DFT results

At the optB88-vdW//r2SCAN+rVV10 level, diethylzinc adsorbed on non-crystalline HfO2 with 6.7 surface OH groups per square nanometer (1.19 nm² cell) (remark: not checked against measurements; one patch of a glass that a learned potential made) shows a ΔE_ads for the molecularly adsorbed state (negative = stable) of -1.00 eV.